[PBE+D3(BJ)] VMn3O8 (R-3m), two-dimensional crystal, 2 ML: electronic DOS in a window of about ±0.2 eV centered on the Fermi energy = 0.291 states/eV per atom, spin polarization near the Fermi level = 63.68 %, largest local magnetic moment (spin contribution) = 2.885 Bohr magnetons
[rev-vdW-DF2] HfZr2N3 (I4/mmm), (001)-oriented surface, 6.9 Å thin film: electronic DOS in a window of about ±0.2 eV centered on the Fermi energy = 0.372 states/eV per atom
[r2SCAN+rVV10] CuAl3 (Pm-3m): electronic DOS in a window of about ±0.2 eV centered on the Fermi energy = 0.340 states/eV per atom, average electron speed at the Fermi level = 13.10 10⁵ m/s
[DFT (LDA)] IrPtO4 (P-421m), (100)-oriented surface, 4.6 Å thin film: electronic DOS in a window of about ±0.2 eV centered on the Fermi energy = 0.796 states/eV per atom
[DFT-PBE] Si2CGe (R3m), (11-20) surface, 10.0 Å film (remark: doubtful): electronic DOS in a window of about ±0.2 eV centered on the Fermi energy = 0.328 states/eV per atom
[DFT-PBEsol] ordered Hf0.5Zr0.5N (I41/amd), (101)-oriented surface, 8.1 Å thin film: electronic DOS in a window of about ±0.2 eV centered on the Fermi energy = 0.500 states/eV per atom
[DFT (LDA)] Hf2TiSe6 (C2/m), sheet, 2 layers: electronic DOS in a window of about ±0.2 eV centered on the Fermi energy = 0.149 states/eV per atom
[optB86b-vdW] TaC, slab model of the (110) surface, with a thickness of about 8 Å (remark: doubtful): electronic DOS in a window of about ±0.2 eV centered on the Fermi energy = 0.447 states/eV per atom